DFT results

When Ba₂CoZnO₂Se₂ (space group P3m1) is calculated with HSE06 (remark: not the ground state), the largest atomic spin magnetic moment is 2.477 μB. When Ga₃P₂Sb (space group I4̄m2) (at 3 GPa) is calculated with r2SCAN, the volume per atom is 22 A^3/atom. When CaYIr₂Rh₂ (space group Imm2) is calculated with PET-OMAD-S (machine-learned potential), the volume per atom is 17 A^3/atom. We ran BEEF-vdW on RbCeS2 (space group R-3m) (+2.4% uniaxial strain along [1-100]) and found that its magnetization M is 0.2 μB/atom. We ran PBEsol on MgRuAs (space group P4/nmm) and found that its ρ(300 K) is 74 μΩ cm. We ran DSH+SOC on Cs₃KAg₂P₂ (space group Pm) and found that its computed minimum direct band gap is 2.045 eV. We ran r2SCAN on CaAgYZn (space group P4mm) and found that its ρ is 5.237 g/cm³, its average nearest-neighbor distance ⟨dNN⟩ is 3.098 angstrom, its a-axis lattice constant is 3.616 angstrom, its c is 7.329 angstrom and its average distance from the Ag site to its 14 nearest neighbors is 3.366 angstrom. When GaAl₂BP₄ (space group Pm) is calculated with PET-OMAD-S (machine-learned potential), the volume per atom is 18 A^3/atom. We ran PBEsol on BeZnTeS (space group Cm) and found that its electron band mass is 0.37 mₑ. When YZrIn (space group I4mm) is calculated with MACE-MPA-0 (machine-learned potential), the elastic stiffness c44 is 56.10 GPa, the VRH Poisson's ratio is 0.313, the longitudinal wave velocity of the polycrystalline aggregate is 4.064 km/s, the S-wave velocity of the polycrystalline material is 2.120 km/s and the θD from the mean sound velocity is 240.1 K. When Y₂O₂Te (space group I4/mmm) (+1.6% biaxial strain in the (110) plane, other dimensions held) is calculated with PBEsol, the strain energy is 5.498 meV atom⁻¹ and the direction-averaged in-plane stress σip (positive for tension) is 3.015 GPa. We ran LDA on ScAlN₂ (space group R3m) (+2% biaxial strain in the (0001) plane) and found that its computed bandgap is 2.9 eV. We ran PBEsol+D3(BJ) on K₃H₂F (space group P3̄m1) (remark: doubtful) and found that its directionally averaged hole effective mass (harmonic mean) is 2.494 mₑ. When Y₃LiAl₂ (space group P4/mmm) is calculated with HSE06, the volume per atom is 24 A^3/atom. When 4H-SiC (+1.5% biaxial strain in the (10-10) plane) is calculated with OFR2, the computed minimum direct band gap is 3.285 eV. Experimentally, unstrained SiC (3C, F-43m) has a smallest direct gap of 6.0 eV (298 K). We ran r2SCAN on Cd3ZnSe3Te (space group Pm) (-1.6% biaxial strain in the (010) plane) and found that its lowest optical phonon frequency at Γ (imaginary shown as negative) is 33.81 cm-1.